Calculations on WO3 (R-3c) (on the lattice of TeO3) with HSE06 hybrid DFT yield a computed band gap of 2.73 eV. Experiment gives unstrained WO3 (P21/c) a band gap of 2.7 eV.
Calculations on MgRuO4 (I41/amd, No. 141) with HSE06 hybrid DFT yield a net magnetic moment of 0.00 μB/atom.